| compound | space group | theory | computed VBM–CBM gap [eV] |
|---|---|---|---|
| YCd₂AsO₆ | R3, rhombohedral | HISS | 4.69 |